DFT-r2SCAN gives Tm2Ni2In [P4/mbm] (remark: 4f moments left out) a magnetization M of 0.00 μ_B/atom.